Computed values

Compound; Symmetry; Theory; Volume [Å³/atom]
ordered In0.5Al0.5Se; R3m, No. 160; r2SCAN+rVV10; 27.0
TlZnMoO5H; P31, No. 144; r2SCAN+rVV10; 15.6